Simulation summary

formula	symmetry	system	method	result
rhombohedral ZnAl$_{4}$As$_{4}$S	R3m	-	GGA-PBEsol	theoretical min. direct gap 1.279 eV
SOCl2	P21/c	at 4 GPa	HSE03	theoretical min. direct gap 4.708 eV
monoclinic YScTl$_{2}$Se$_{4}$	P2/m	-	HSE	theoretical min. direct gap 1.622 eV
hexagonal CdSnSSe	P6$_{3}$mc	-	DD-RSH-CAM	theoretical min. direct gap 1.060 eV; median optical transition energy 4.497 eV
tetragonal Ag$_{5}$FBr$_{4}$	I4/mmm	-	r²SCAN	theoretical min. direct gap 1.495 eV
triclinic C$_{4}$H$_{20}$Cl$_{6}$Ir$_{2}$O$_{6}$	P$\bar{1}$	+1.6% biaxial strain in the (001) plane	HSE06+D3(BJ)	theoretical min. direct gap 3.796 eV
cubic Cs$_{2}$ZrI$_{6}$	Fm$\bar{3}$m	on the lattice of Cs2UI6	HSE	theoretical min. direct gap 2.749 eV
tetragonal CdCu$_{2}$I$_{4}$	I$\bar{4}$2m	-	DD-PBE0	theoretical min. direct gap 2.730 eV